First-principles data

- tetragonal SnCd$_4$Se$_5$ [I4/mmm], (001) surface plane, d$_{slab}$ = 14.2 Å: r2SCAN surface formation energy 0.36 J/m2
- tetragonal Ba$_3$SiO$_5$ [I4/mcm], substitutional Br impurity at the O site (next to 6 Ba), sublattice concentration 1/20: r2SCAN (remark: doubtful: the moment doesn't fit the electron count, so bands are partly filled on this k-mesh) computed largest gap near E$_F$ 4.305 eV, computed gap between the highest occupied and lowest unoccupied levels 0.000 eV
- rhombohedral Hf$_2$InCuO$_6$ [R3], neutral In antisite on the Hf site (site 1 of 2), relative to the pure elements, supercell of 40 atoms: rVV10 formation enthalpy 5.66 eV
- monoclinic InZnRbAs$_2$ [C2/m], substitutional Cu impurity at the Zn site, sublattice concentration 1/6: r2SCAN (remark: doubtful) substitution energy 0.84 eV
- tetragonal InAu$_2$AgSb$_2$ [P$\bar{4}$m2], neutral Sb vacancy (site 2 of 2), relative to the pure elements, supercell of 24 atoms: HSE06 (remark: doubtful: it includes the strain energy of another functional's geometry) formation enthalpy 0.98 eV
- C-type Lu$_2$Si$_2$O$_7$, substitutional Ag impurity at the Si site, sublattice concentration 1/6: r2SCAN cell spin magnetic moment 1 μ_B, maximum local spin moment 0.514 μ_B
- monoclinic Tl$_2$NaKO$_2$ [Cm]: r2SCAN lattice constant a 12.78 angstrom, b-axis lattice constant 3.558 angstrom, lattice constant c 6.046 angstrom
- monoclinic HfTl$_2$Se$_3$ [P2$_1$/m], (010) surface plane, d$_{slab}$ = 5.9 Å: LDA ionization potential (IP) 5.36 eV
- PtNi3 [I4/mmm]: r2SCAN+rVV10 (remark: doubtful: it includes the strain energy of another functional's geometry) ΔE$_f$ -0.09 eV/atom
- InSb₃SeSTe₄ [Pm]: r2SCAN+D3(BJ) ΔE$_f$ -0.23 eV/atom
- orthorhombic Sc$_2$O$_2$ClBr [Pmm2], 2D form, 2-layer stack: HISS effective mass of electrons 1.17 m_e
- tetragonal Pd$_7$ZrAs$_2$ [I4/mmm], substitutional W impurity at the Zr site, sublattice concentration 1/5: r2SCAN substitution energy 4.19 eV
- hexagonal Rh$_3$W [P6$_3$/mmc]: r2SCAN computed band-gap energy 0.00 eV
- orthorhombic In$_2$NiY [Cmcm]: LDA DOS near E$_F$ (about ±0.4 eV) 0.496 states/eV per atom
- trigonal Zn$_2$Au$_2$MgBa [P$\bar{3}$m1], (10$\bar{1}$0) surface plane, d$_{slab}$ = 7.8 Å: optB88-vdW computed band-gap energy 0.00 eV
- tetragonal Pd$_7$W [I4/mmm], substitutional Au impurity at the Pd site (next to 8 Pd and 4 W), sublattice concentration 1/28: HISS DOS near E$_F$ (about ±0.4 eV) 0.523 states/eV per atom
- tetragonal GaInLa$_2$ [P4/mmm]: r2SCAN+SOC DOS near E$_F$ (about ±0.4 eV) 0.589 states/eV per atom
- monoclinic Ni$_4$Pt$_3$PdFe$_4$Co$_4$ [C2/m]: PET-OMat-S (machine-learned potential) volume 12.5 A^3/atom
- trigonal Mo$_4$W$_3$Nb$_2$ [P$\bar{3}$m1], (0001) surface plane, d$_{slab}$ = 16.6 Å: HSE06 DOS near E$_F$ (about ±0.2 eV) 0.474 states/eV per atom
- In2GaNSb2 [P3m1], (11-20) surface, 4.1 Å film: HSE06 computed minimum direct band gap 2.117 eV
- tetragonal YMg$_2$Si$_2$ [P4/mmm], neutral Si antisite on the Mg site (site 2 of 2), relative to the pure elements, supercell of 30 atoms: LDA (remark: doubtful: it includes the strain energy of another functional's geometry) formation enthalpy 1.03 eV
- Hf2S [P63/mmc], Sb substituting for Hf, 1 in 16: optPBE-vdW (remark: doubtful: it includes the strain energy of another functional's geometry) substitution energy 1.54 eV
- monoclinic Ga$_2$Co$_3$Ge$_2$ [C2/m]: HISS computed band-gap energy 0.00 eV
- trigonal InNbHfC [P$\bar{3}$m1], (11$\bar{2}$0) surface plane, d$_{slab}$ = 6.4 Å: PBEsol DOS near E$_F$ (about ±0.2 eV) 0.670 states/eV per atom